First-principles data

α-quartz SiO2 in P3221, C on Si's site by PBE0 (remark: some electrons of C_Si(-2) may be the host's own; the host may rearrange around C_Si(-2)) → metastable ε(−/2−) − E$_v$ 7.76 eV
monoclinic hafnium dioxide, (N$_\text{i}$–N$_\text{i}$) defect complex by HSE (remark: N_i–N_i(-6) can rearrange into a lower defect; N_i–N_i(-6) is lower with its parts further apart; the host may rearrange around N_i–N_i(-6); N_i–N_i(-6) may not be converged) → metastable ε(5−/6−) − E$_v$ 3.95 eV, metastable E$_c$ − ε(5−/6−) 1.74 eV
4H-SiC in P63mc, C on Si's site next to P on Si's site by HSE → metastable ε(+/0) − E$_v$ 3.00 eV, metastable E$_c$ − ε(+/0) 0.14 eV, metastable ε(0/−) − E$_v$ 2.93 eV, metastable E$_c$ − ε(0/−) 0.21 eV
bixbyite yttrium(III) oxide, (Hf$_\text{Y}$–v$_\text{Y}$) defect complex by r²SCAN → metastable ε(0/−) − E$_v$ 0.51 eV, metastable ε(−/2−) − E$_v$ 0.69 eV